## cubic MgHfIrAl [F4̄3m]
vdW-DF3-opt1 results
remark: without LO-TO splitting
highest phonon wavenumber at q = 0 (without LO–TO splitting): 333 cm^-1

## trigonal In₅AlAs₃Bi₃ [P3m1], -1% [112̄0] uniaxial strain
r2SCAN results
remark: without LO-TO splitting
highest phonon wavenumber at q = 0 (without LO–TO splitting): 342 cm^-1

## rhombohedral MnRu₄Ga₃ [R3̄m]
PBEsol results
remark: not the ground state; without LO-TO splitting
highest phonon wavenumber at q = 0 (without LO–TO splitting): 245 cm^-1

## orthorhombic Rh₂Ru [Immm]
PET-OMAD-S (machine-learned potential) results
remark: without LO-TO splitting
highest phonon wavenumber at q = 0 (without LO–TO splitting): 219 cm^-1

## Ca8SnGeP2 [I4/mmm], at 3 GPa
HSE06 results
remark: without LO-TO splitting
highest phonon wavenumber at q = 0 (without LO–TO splitting): 243 cm^-1

## tetragonal ordered W₀.₃₇₅Mo₀.₆₂₅ [P4̄m2]
PET-OMAD-S (machine-learned potential) results
remark: without LO-TO splitting
highest phonon wavenumber at q = 0 (without LO–TO splitting): 249 cm^-1

## orthorhombic ScGe (scandium monogermanide) [Cmcm], (001) biaxial strain, ε = +0.8%
PBEsol results
remark: without LO-TO splitting
highest phonon wavenumber at q = 0 (without LO–TO splitting): 265 cm^-1

## rhombohedral Li₂HfCl₆ (lithium hexachlorohafnate) [R3̄]
HSE06+D3 results
remark: without LO-TO splitting
highest phonon wavenumber at q = 0 (without LO–TO splitting): 334 cm^-1